Calculated properties

Crystal	Symmetry	Theory	Result
MgCaSr	P4/nmm	r2SCAN	mean atoms-in-molecules (AIM) basin volume for Sr 29.7 Å^3; mean atoms-in-molecules (AIM) basin volume for Ca 22.7 Å^3; mean atoms-in-molecules (AIM) basin volume for Mg 71.9 Å^3
CsV3[BP2O8(OH)2]2·2H2O	C2/m	r²SCAN+U	mean atoms-in-molecules (AIM) basin volume for Cs 38.8 Å^3; mean atoms-in-molecules (AIM) basin volume for V 8.0 Å^3; mean atoms-in-molecules (AIM) basin volume for H 1.6 Å^3; mean atoms-in-molecules (AIM) basin volume for B 1.1 Å^3; mean atoms-in-molecules (AIM) basin volume for P 2.8 Å^3; mean atoms-in-molecules (AIM) basin volume for O 14.9 Å^3
AgK2SbBr6	P21/c	r²SCAN+rVV10	mean atoms-in-molecules (AIM) basin volume for K 21.7 Å^3; mean atoms-in-molecules (AIM) basin volume for Ag 19.7 Å^3; mean atoms-in-molecules (AIM) basin volume for Sb 20.5 Å^3; mean atoms-in-molecules (AIM) basin volume for Br 38.1 Å^3
CrRh3	P63/mmc	r2SCAN	mean atoms-in-molecules (AIM) basin volume for Cr 9.5 Å^3; mean atoms-in-molecules (AIM) basin volume for Rh 14.8 Å^3
Mg5Pt6Ag	Immm	r2SCAN	mean atoms-in-molecules (AIM) basin volume for Mg 5.1 Å^3; mean atoms-in-molecules (AIM) basin volume for Pt 24.2 Å^3; mean atoms-in-molecules (AIM) basin volume for Ag 16.2 Å^3
Ni3O4	C2/m	r²SCAN+U	mean atoms-in-molecules (AIM) basin volume for Ni 7.9 Å^3; mean atoms-in-molecules (AIM) basin volume for O 11.3 Å^3
ordered RuI1.5Br1.5	Pm	r²SCAN+rVV10	mean atoms-in-molecules (AIM) basin volume for Ru 14.8 Å^3; mean atoms-in-molecules (AIM) basin volume for I 38.2 Å^3; mean atoms-in-molecules (AIM) basin volume for Br 31.4 Å^3
C12H16K2MgN12O16	C2/m	r²SCAN+rVV10	mean atoms-in-molecules (AIM) basin volume for K 19.7 Å^3; mean atoms-in-molecules (AIM) basin volume for Mg 4.9 Å^3; mean atoms-in-molecules (AIM) basin volume for C 3.8 Å^3; mean atoms-in-molecules (AIM) basin volume for O 16.9 Å^3; mean atoms-in-molecules (AIM) basin volume for N 12.6 Å^3; mean atoms-in-molecules (AIM) basin volume for H 1.9 Å^3
FePd2Te6	C2/m	r²SCAN+rVV10	mean atoms-in-molecules (AIM) basin volume for Fe 12.7 Å^3; mean atoms-in-molecules (AIM) basin volume for Pd 18.1 Å^3; mean atoms-in-molecules (AIM) basin volume for Te 28.7 Å^3
La3SnO6	R-3	r2SCAN	mean atoms-in-molecules (AIM) basin volume for La 20.1 Å^3; mean atoms-in-molecules (AIM) basin volume for Sn 16.2 Å^3; mean atoms-in-molecules (AIM) basin volume for O 16.4 Å^3
AuPt2Cr	P4/mmm	r2SCAN	mean atoms-in-molecules (AIM) basin volume for Cr 10.0 Å^3; mean atoms-in-molecules (AIM) basin volume for Pt 17.5 Å^3; mean atoms-in-molecules (AIM) basin volume for Au 16.8 Å^3
Sc3BrCl7	Cm	r²SCAN+rVV10	mean atoms-in-molecules (AIM) basin volume for Sc 10.2 Å^3; mean atoms-in-molecules (AIM) basin volume for Br 32.8 Å^3; mean atoms-in-molecules (AIM) basin volume for Cl 30.5 Å^3
LiYb2Pt2	Immm	r2SCAN	mean atoms-in-molecules (AIM) basin volume for Li 3.3 Å^3; mean atoms-in-molecules (AIM) basin volume for Yb 17.2 Å^3; mean atoms-in-molecules (AIM) basin volume for Pt 31.4 Å^3
RuNdBa2O6	C2/m	r2SCAN	mean atoms-in-molecules (AIM) basin volume for Ba 23.3 Å^3; mean atoms-in-molecules (AIM) basin volume for Nd 15.6 Å^3; mean atoms-in-molecules (AIM) basin volume for Ru 9.7 Å^3; mean atoms-in-molecules (AIM) basin volume for O 13.7 Å^3
PaBr4	I41/amd	r²SCAN+rVV10	mean atoms-in-molecules (AIM) basin volume for Pa 20.0 Å^3; mean atoms-in-molecules (AIM) basin volume for Br 34.0 Å^3
Sr2Pt4Ge3Bi	P-4m2	r2SCAN	mean atoms-in-molecules (AIM) basin volume for Sr 18.1 Å^3; mean atoms-in-molecules (AIM) basin volume for Pt 25.1 Å^3; mean atoms-in-molecules (AIM) basin volume for Ge 17.2 Å^3; mean atoms-in-molecules (AIM) basin volume for Bi 23.3 Å^3
Fr3Rb2(O2)4	C2/m	r²SCAN+rVV10	mean atoms-in-molecules (AIM) basin volume for Fr 41.2 Å^3; mean atoms-in-molecules (AIM) basin volume for Rb 25.6 Å^3; mean atoms-in-molecules (AIM) basin volume for O 16.9 Å^3
Na2AgScI6	R3	r²SCAN+rVV10	mean atoms-in-molecules (AIM) basin volume for Na 9.9 Å^3; mean atoms-in-molecules (AIM) basin volume for Ag 27.1 Å^3; mean atoms-in-molecules (AIM) basin volume for Sc 11.6 Å^3; mean atoms-in-molecules (AIM) basin volume for I 50.1 Å^3
ZnPtSc2	Fm-3m	r2SCAN	mean atoms-in-molecules (AIM) basin volume for Sc 10.9 Å^3; mean atoms-in-molecules (AIM) basin volume for Pt 30.1 Å^3; mean atoms-in-molecules (AIM) basin volume for Zn 19.8 Å^3
CsPuHCl6	P1	r²SCAN+U	mean atoms-in-molecules (AIM) basin volume for Cs 39.3 Å^3; mean atoms-in-molecules (AIM) basin volume for Pu 18.4 Å^3; mean atoms-in-molecules (AIM) basin volume for H 3.1 Å^3; mean atoms-in-molecules (AIM) basin volume for Cl 34.4 Å^3
Hg2Sr3Sb4	C2/m	r²SCAN+rVV10	mean atoms-in-molecules (AIM) basin volume for Sr 20.3 Å^3; mean atoms-in-molecules (AIM) basin volume for Hg 28.6 Å^3; mean atoms-in-molecules (AIM) basin volume for Sb 40.0 Å^3
GaIr4Ca2Si3	P-4m2	r2SCAN	mean atoms-in-molecules (AIM) basin volume for Ca 12.5 Å^3; mean atoms-in-molecules (AIM) basin volume for Ir 24.4 Å^3; mean atoms-in-molecules (AIM) basin volume for Ga 12.8 Å^3; mean atoms-in-molecules (AIM) basin volume for Si 11.4 Å^3
In5Sr3	Cmcm	r2SCAN	mean atoms-in-molecules (AIM) basin volume for Sr 22.4 Å^3; mean atoms-in-molecules (AIM) basin volume for In 36.7 Å^3
C15H9Br3N2O4S	P-1	r²SCAN+rVV10	mean atoms-in-molecules (AIM) basin volume for C 9.7 Å^3; mean atoms-in-molecules (AIM) basin volume for H 5.0 Å^3; mean atoms-in-molecules (AIM) basin volume for O 17.3 Å^3; mean atoms-in-molecules (AIM) basin volume for N 13.1 Å^3; mean atoms-in-molecules (AIM) basin volume for S 5.5 Å^3; mean atoms-in-molecules (AIM) basin volume for Br 35.1 Å^3
TlGeVI6	P312	r²SCAN+U+rVV10	mean atoms-in-molecules (AIM) basin volume for Tl 32.2 Å^3; mean atoms-in-molecules (AIM) basin volume for Ge 17.4 Å^3; mean atoms-in-molecules (AIM) basin volume for V 12.7 Å^3; mean atoms-in-molecules (AIM) basin volume for I 46.4 Å^3
IrFeMn2	I-4m2	r2SCAN	mean atoms-in-molecules (AIM) basin volume for Mn 11.0 Å^3; mean atoms-in-molecules (AIM) basin volume for Fe 11.5 Å^3; mean atoms-in-molecules (AIM) basin volume for Ir 20.3 Å^3
PdZrAs	Pmmn	r2SCAN	mean atoms-in-molecules (AIM) basin volume for Zr 14.5 Å^3; mean atoms-in-molecules (AIM) basin volume for Pd 17.9 Å^3; mean atoms-in-molecules (AIM) basin volume for As 19.3 Å^3
MnNaCsBr4	P21/m	r²SCAN+U+rVV10	mean atoms-in-molecules (AIM) basin volume for Cs 39.1 Å^3; mean atoms-in-molecules (AIM) basin volume for Na 10.5 Å^3; mean atoms-in-molecules (AIM) basin volume for Mn 14.4 Å^3; mean atoms-in-molecules (AIM) basin volume for Br 42.4 Å^3
Tc2InBa3O9	P63/mmc	r2SCAN	mean atoms-in-molecules (AIM) basin volume for Ba 22.1 Å^3; mean atoms-in-molecules (AIM) basin volume for In 10.8 Å^3; mean atoms-in-molecules (AIM) basin volume for Tc 9.7 Å^3; mean atoms-in-molecules (AIM) basin volume for O 12.8 Å^3
IrPd2Zn4	I4/mmm	r2SCAN	mean atoms-in-molecules (AIM) basin volume for Ir 20.2 Å^3; mean atoms-in-molecules (AIM) basin volume for Pd 17.6 Å^3; mean atoms-in-molecules (AIM) basin volume for Zn 12.7 Å^3
NiIr2F9	P321	r²SCAN+U	mean atoms-in-molecules (AIM) basin volume for Ni 9.8 Å^3; mean atoms-in-molecules (AIM) basin volume for Ir 12.8 Å^3; mean atoms-in-molecules (AIM) basin volume for F 13.1 Å^3
AuCuS	Cmcm	r2SCAN	mean atoms-in-molecules (AIM) basin volume for Cu 14.8 Å^3; mean atoms-in-molecules (AIM) basin volume for Au 26.2 Å^3; mean atoms-in-molecules (AIM) basin volume for S 20.7 Å^3